Measurements on Pt (Fm-3m) find a shear modulus of 60.9 GPa (annealed), a Young's modulus of 170 GPa (fcc, 293 K), a C11 of 346.7 GPa (cubic, single crystal) and a C12 of 250.7 GPa (cubic, single crystal). r2SCAN gives Pt a D(E) averaged from about 0.2 eV below to about 0.2 eV above E<sub>F</sub> of 1.773 states/eV per atom, an avg. Fermi velocity v<sub>F</sub> of 4.275 10⁵ m/s, a Voigt–Reuss–Hill shear modulus of 52.81 GPa, a Hill Young's modulus E<sub>H</sub> of 148.6 GPa, an elastic stiffness c11 of 319.2 GPa and an elastic stiffness c12 of 237.9 GPa.
PBEsol gives GaS (P6<sub>3</sub>/mmc) (starting prototype: NiAs) a D(E) averaged from about 0.2 eV below to about 0.2 eV above E<sub>F</sub> of 0.296 states/eV per atom and an avg. Fermi velocity v<sub>F</sub> of 7.633 10⁵ m/s.
PBEsol predicts that InPd<sub>2</sub>La (P6<sub>3</sub>/mmc) (external pressure of 4 GPa) (remark: doubtful: the average over energy may be far from the value at the Fermi level itself, and can even change the other way) has a D(E) averaged from about 0.2 eV below to about 0.2 eV above E<sub>F</sub> of 0.512 states/eV per atom.
LDA predicts that FeCoB2 (Amm2) has a D(E) averaged from about 0.2 eV below to about 0.2 eV above E<sub>F</sub> of 0.668 states/eV per atom, an avg. Fermi velocity v<sub>F</sub> of 2.018 10⁵ m/s, a DOS spin polarization near E<sub>F</sub> of -34.37 % and a max. atomic spin moment m<sub>s</sub> of 0.838 Bohr magnetons.
r2SCAN predicts that Cd<sub>2</sub>Mn<sub>6</sub>CN (P4/mmm) has a D(E) averaged from about 0.2 eV below to about 0.2 eV above E<sub>F</sub> of 0.363 states/eV per atom, a DOS spin polarization near E<sub>F</sub> of -31.81 % and a max. atomic spin moment m<sub>s</sub> of 3.576 Bohr magnetons.
AM05 gives PbMg (Pmma) a D(E) averaged from about 0.2 eV below to about 0.2 eV above E<sub>F</sub> of 0.415 states/eV per atom and an avg. Fermi velocity v<sub>F</sub> of 11.68 10⁵ m/s.
PBEsol predicts that PdFe (R-3m) (on the lattice of NiFe) (remark: doubtful) has a D(E) averaged from about 0.2 eV below to about 0.2 eV above E<sub>F</sub> of 0.759 states/eV per atom and a DOS spin polarization near E<sub>F</sub> of -25.18 %.
PBE+D3(BJ) gives ZrVS<sub>2</sub>Se<sub>2</sub> (P-3m1) (+3% equibiaxial strain in (0001)) a D(E) averaged from about 0.2 eV below to about 0.2 eV above E<sub>F</sub> of 0.521 states/eV per atom, a DOS spin polarization near E<sub>F</sub> of 77.25 %, a max. atomic spin moment m<sub>s</sub> of 1.290 Bohr magnetons, an E<sub>strain</sub> of 13.97 meV/atom and an average of the two in-plane principal stresses (tension taken as positive) of 3.471 GPa.
PBE gives Ti<sub>2</sub>CS MAX phase a D(E) averaged from about 0.2 eV below to about 0.2 eV above E<sub>F</sub> of 0.252 states/eV per atom.
PBE gives Co<sub>3</sub>Pt<sub>3</sub>Fe<sub>2</sub> (P-4m2) a D(E) averaged from about 0.2 eV below to about 0.2 eV above E<sub>F</sub> of 0.814 states/eV per atom, a DOS spin polarization near E<sub>F</sub> of -55.30 % and a max. atomic spin moment m<sub>s</sub> of 2.987 Bohr magnetons.
PBEsol predicts that In<sub>4</sub>Cu (C2/m) (external pressure of 1.5 GPa) has a D(E) averaged from about 0.2 eV below to about 0.2 eV above E<sub>F</sub> of 0.431 states/eV per atom.
WC predicts that GaAlNAs (P3m1) has a D(E) averaged from about 0.2 eV below to about 0.2 eV above E<sub>F</sub> of 0.103 states/eV per atom.
MS2 gives K2HgSnI6 (P4/mmm) a D(E) averaged from about 0.2 eV below to about 0.2 eV above E<sub>F</sub> of 0.144 states/eV per atom.
PBE+D3(BJ) gives GaInNSb (Pmm2) (remark: doubtful) a D(E) averaged from about 0.2 eV below to about 0.2 eV above E<sub>F</sub> of 0.287 states/eV per atom.
WC gives Co<sub>3</sub>Ti<sub>3</sub>GeSi<sub>2</sub> (P-62m) a D(E) averaged from about 0.2 eV below to about 0.2 eV above E<sub>F</sub> of 0.769 states/eV per atom and a max. atomic spin moment m<sub>s</sub> of 0.000 Bohr magnetons.
vdW-DF-cx gives V<sub>2</sub>Zr<sub>2</sub>HfN<sub>5</sub> (R-3m) a D(E) averaged from about 0.2 eV below to about 0.2 eV above E<sub>F</sub> of 0.511 states/eV per atom.
LAK predicts that Ni<sub>4</sub>Fe<sub>3</sub>Mn (P2/m) (+1.5% equibiaxial strain in (001)) has a D(E) averaged from about 0.2 eV below to about 0.2 eV above E<sub>F</sub> of 0.521 states/eV per atom, a DOS spin polarization near E<sub>F</sub> of -51.58 % and a max. atomic spin moment m<sub>s</sub> of 3.532 Bohr magnetons.
RPBE gives In<sub>3</sub>Au<sub>2</sub>Pd (R3m) (external pressure of 8 GPa) a D(E) averaged from about 0.2 eV below to about 0.2 eV above E<sub>F</sub> of 0.356 states/eV per atom.
PBE predicts that VMoS2Se2 (P3m1) (on the lattice of NbMoS2Se2) has a D(E) averaged from about 0.2 eV below to about 0.2 eV above E<sub>F</sub> of 0.285 states/eV per atom, a DOS spin polarization near E<sub>F</sub> of -49.28 % and a max. atomic spin moment m<sub>s</sub> of 0.746 Bohr magnetons.
r2SCAN+SOC predicts that AgRu<sub>2</sub>Ta (Fm-3m) (external pressure of 20 GPa) has a D(E) averaged from about 0.2 eV below to about 0.2 eV above E<sub>F</sub> of 1.181 states/eV per atom and an avg. Fermi velocity v<sub>F</sub> of 3.304 10⁵ m/s.
PBE predicts that PtHgPb (Imma) (on the lattice of PtAlPb) has a D(E) averaged from about 0.2 eV below to about 0.2 eV above E<sub>F</sub> of 0.417 states/eV per atom.
PBEsol gives Bi<sub>3</sub>Ba (Pm-3m) a D(E) averaged from about 0.2 eV below to about 0.2 eV above E<sub>F</sub> of 0.556 states/eV per atom, an avg. Fermi velocity v<sub>F</sub> of 8.258 10⁵ m/s, a ħω_p (directional average) of 6.200 eV and a direction-averaged resistivity scaling figure of merit (ρ<sub>0λ</sub>) of 13.00 10⁻¹⁶ Ω m².
rev-vdW-DF2 predicts that MoW<sub>2</sub>Si<sub>6</sub> (C2/m) (-0.5% equibiaxial strain in (010)) has a D(E) averaged from about 0.2 eV below to about 0.2 eV above E<sub>F</sub> of 0.082 states/eV per atom.
LDA gives BiSbTe<sub>3</sub> (C2/m) a D(E) averaged from about 0.2 eV below to about 0.2 eV above E<sub>F</sub> of 0.055 states/eV per atom.
WC predicts that TiMoTe<sub>4</sub> (P4/mmm) (-0.75% equibiaxial strain in (001)) has a D(E) averaged from about 0.2 eV below to about 0.2 eV above E<sub>F</sub> of 1.141 states/eV per atom, a DOS spin polarization near E<sub>F</sub> of 1.56 % and a max. atomic spin moment m<sub>s</sub> of 1.225 Bohr magnetons.
vdW-DF-cx predicts that VTi<sub>2</sub>ZrC<sub>4</sub> (Pmmm) (-2.4% equibiaxial strain in (001)) has a D(E) averaged from about 0.2 eV below to about 0.2 eV above E<sub>F</sub> of 0.299 states/eV per atom, an E<sub>strain</sub> of 22.06 meV/atom and an average of the two in-plane principal stresses (tension taken as positive) of -14.75 GPa.
r2SCAN+rVV10 gives RuMgAs<sub>2</sub> (R3m) (constrained to the MgRuP<sub>2</sub> lattice) a D(E) averaged from about 0.2 eV below to about 0.2 eV above E<sub>F</sub> of 0.726 states/eV per atom and an avg. Fermi velocity v<sub>F</sub> of 3.987 10⁵ m/s.
r2SCAN predicts that SnCa<sub>2</sub>PBr<sub>3</sub> (P4/mmm) (+1.5% [100] uniaxial strain, lateral dimensions fixed) has a D(E) averaged from about 0.2 eV below to about 0.2 eV above E<sub>F</sub> of 0.089 states/eV per atom, an E<sub>strain</sub> of 1.676 meV/atom and a σ (uniaxial, tension positive) of 1.240 GPa.
r2SCAN+D3(BJ) gives MoHfS<sub>4</sub> (P-6m2) (constrained to the WMoS<sub>4</sub> lattice) (remark: doubtful) a D(E) averaged from about 0.2 eV below to about 0.2 eV above E<sub>F</sub> of 0.079 states/eV per atom.
PBEsol predicts that ZnCNi3 (Pm-3m) has a D(E) averaged from about 0.2 eV below to about 0.2 eV above E<sub>F</sub> of 0.807 states/eV per atom.
LDA predicts that Al<sub>6</sub>NbMo (C2/m) (external pressure of 8 GPa) has a D(E) averaged from about 0.2 eV below to about 0.2 eV above E<sub>F</sub> of 0.407 states/eV per atom.
PBEsol predicts that CoFe<sub>2</sub>V (P4/mmm) (uniaxially strained by -0.75% along [100]) (remark: doubtful) has a D(E) averaged from about 0.2 eV below to about 0.2 eV above E<sub>F</sub> of 1.012 states/eV per atom, an avg. Fermi velocity v<sub>F</sub> of 2.185 10⁵ m/s, a DOS spin polarization near E<sub>F</sub> of -62.12 %, a max. atomic spin moment m<sub>s</sub> of 1.777 Bohr magnetons, an E<sub>strain</sub> of 0.381 meV/atom and a σ (uniaxial, tension positive) of -1.355 GPa.